Simulation summary

| Crystal | Symmetry | Case | Method | Mean density of states in a window of roughly ±0.4 eV centred on EF [states/eV per atom] |
|---|---|---|---|---|
| Zr₆AuSn | No. 200 | Ga_Sn center, 1 in 4 | AM05 | 0.882 |